Compound & Symmetry & Case & Functional & Remark & Relative energy vs. the Cm ordering with 58% heteroatomic pairs [meV atom⁻¹] \\
\hline
triclinic Mg$_2$S$_3$SeZn$_2$ & P1 & Cm ordering, 50% unlike pairs & PBEsol & doubtful: it includes the strain energy of another functional's geometry & -0.393 \\
monoclinic ordered Cd$_{0.5}$Zn$_{0.5}$O & Cm & Cm ordering, 50% unlike pairs & r2SCAN & - & 24.46 \\
monoclinic ordered In$_{0.5}$Ga$_{0.5}$Sb & Cm & - & MACE-MPA-0 (machine-learned potential) & - & 9.130 \\
monoclinic ordered SnSe$_{1.25}$S$_{0.75}$ & Cm & Cm ordering, 50% unlike pairs & optB88-vdW & doubtful: it includes the strain energy of another functional's geometry & -0.686 \\
MgZnTe2 & Pm & - & PBEsol & doubtful: it includes the strain energy of another functional's geometry & 4.352 \\